Simulation summary

Task: estimate the r²SCAN+D3(BJ) result for Sb2SeTe2 [P-1] (remark: doubtful: the gap is so narrow that the bands may be inverted).
Answer: hole mass (harmonic mean over directions) 0.106 m_e

Q: What does DFT (r2SCAN) give for BeCdHg3S5 [P1]?
A: The hole mass (harmonic mean over directions) is 0.299 m_e and the energy of mixing from BeCd4S5 and BeHg4S5 in the I-4 structure is 0.228 meV/atom.

Task: estimate the DFT (r2SCAN) result for WSe3O12 [C2] (remark: doubtful).
Answer: hole mass (harmonic mean over directions) 2.140 m_e

Task: estimate the rev-vdW-DF2 result for a sheet of WMoSSe3 [P21/m] (1 layer).
Answer: hole mass (harmonic mean over directions) 0.555 m_e

Task: estimate the DFT (r2SCAN) result for SnPb5SeS5 [Pm].
Answer: hole mass (harmonic mean over directions) 0.135 m_e

Q: What does BLYP+U give for Ca4MnHgO6 [C2/m] (remark: doubtful)?
A: The hole mass (harmonic mean over directions) is 2.025 m_e.

Q: What does hybrid DFT (HSE06) give for Sn3Cl8 [P21/c]?
A: The hole mass (harmonic mean over directions) is 1.158 m_e.

Task: estimate the r²SCAN+rVV10 result for a free-standing 2D crystal of HfSn2S4Se2 [C2/m] (1 layer).
Answer: hole mass (harmonic mean over directions) 0.250 m_e

Q: What does HSE06+D3 give for HfPt3S8 [C2/m] (remark: doubtful: differences from other cells or methods may come from unequal k-meshes, smearings or other settings)?
A: The hole mass (harmonic mean over directions) is 1.122 m_e.

Task: estimate the hybrid DFT (HSE06) result for Tl2GeF6 [Fm-3m] (remark: doubtful).
Answer: hole mass (harmonic mean over directions) 1.950 m_e

Task: estimate the r²SCAN+D3(BJ) result for a sheet of β-As2Te3 [R-3m] (3 layers).
Answer: hole mass (harmonic mean over directions) 0.408 m_e

Task: estimate the DFT-PBEsol result for Hf2Pt2InSb [I-42d].
Answer: hole mass (harmonic mean over directions) 0.418 m_e, shear modulus (Hill average) 66.17 GPa, Young's modulus (Hill average) 173.0 GPa, elastic constant C11 223.8 GPa and elastic constant C12 112.8 GPa

Q: What does DFT-PBEsol give for TiGa2F8 [C2/m]?
A: The hole mass (harmonic mean over directions) is 1.115 m_e, the shear modulus (Hill average) is 22.53 GPa, the Young's modulus (Hill average) is 59.11 GPa, the Poisson's ratio (Hill average) is 0.312 and the longitudinal speed of sound in a polycrystal is 4.659 km/s.

Task: estimate the DFT (r2SCAN) result for SrScAgSSe2 [Cmcm].
Answer: hole mass (harmonic mean over directions) 0.449 m_e

Task: estimate the DFT-PBEsol result for MgCdZnSe2S [C2].
Answer: hole mass (harmonic mean over directions) 0.339 m_e, shear modulus (Hill average) 18.79 GPa, Young's modulus (Hill average) 50.84 GPa, highest zone-centre vibration of the computed cell 339.5 cm⁻¹, energy of mixing from MgCdZnS3 and MgCdZnSe3 in the Imm2 structure 7.004 meV/atom and Poisson's ratio (Hill average) 0.353

Q: What does DFT-PBEsol give for AgZnVO4 [I-4] (remark: doubtful)?
A: The hole mass (harmonic mean over directions) is 5.122 m_e.

Task: estimate the OFR2 result for InLaSe3 [P21/m].
Answer: hole mass (harmonic mean over directions) 0.542 m_e

Q: What does DFT (r2SCAN) give for Sc2Te3 (scandium sesquitelluride) [P21/m]?
A: The hole mass (harmonic mean over directions) is 0.244 m_e.

Task: estimate the rev-vdW-DF2 result for a free-standing 2D crystal of Pt2S3Se [C2/m] (1 layer) (remark: doubtful).
Answer: hole mass (harmonic mean over directions) 0.728 m_e

Task: estimate the DFT (LDA) result for Zr2Sn3S7Se3 [Cm].
Answer: hole mass (harmonic mean over directions) 0.631 m_e

Q: What does hybrid DFT (HSE06) give for RbNbI4Cl2 [P-1]?
A: The hole mass (harmonic mean over directions) is 0.500 m_e.

Task: estimate the DFT (r2SCAN) result for YSbS3 [P21/m].
Answer: hole mass (harmonic mean over directions) 0.720 m_e

Task: estimate the DFT (r2SCAN) result for Rb2ZrCl4Br2 [C2/m] (remark: doubtful).
Answer: hole mass (harmonic mean over directions) 1.678 m_e

Task: estimate the PBEsol+D3(BJ) result for AgPb2ClBr4 [C2/m].
Answer: hole mass (harmonic mean over directions) 1.043 m_e

Task: estimate the rev-vdW-DF2 result for Ge4Zn2O4Br3Cl [P1] (remark: doubtful).
Answer: hole mass (harmonic mean over directions) 1.262 m_e

Task: estimate the MGGAC result for Al2S2Se [C2/m].
Answer: hole mass (harmonic mean over directions) 0.715 m_e

Task: estimate the PBEsol+D3 result for La2OS2 [Cmc21].
Answer: hole mass (harmonic mean over directions) 1.311 m_e

Q: What does DFT (LDA) give for a sheet of ZrTeS4 [P2/m] (1 layer)?
A: The hole mass (harmonic mean over directions) is 0.254 m_e.

Task: estimate the r²SCAN+SOC result for BeTl2SiTe4 [I-42m].
Answer: hole mass (harmonic mean over directions) 0.501 m_e

Q: What does DFT (r2SCAN) give for MgAl2S4 (magnesium thioaluminate) [I-42m]?
A: The hole mass (harmonic mean over directions) is 1.166 m_e, the shear modulus (Hill average) is 23.95 GPa, the Young's modulus (Hill average) is 61.62 GPa, the elastic constant C11 is 72.90 GPa, the elastic constant C12 is 55.03 GPa and the elastic constant C13 is 29.99 GPa.

Q: What does DFT (r2SCAN) give for ZrNbNO3 [P21]?
A: The hole mass (harmonic mean over directions) is 1.688 m_e.

Q: What does DFT-PBEsol give for InAl2Ga3PAs5 [Cm]?
A: The hole mass (harmonic mean over directions) is 0.121 m_e and the energy of mixing from InAl5PAs5 and InGa5PAs5 in the Cm structure is 1.808 meV/atom.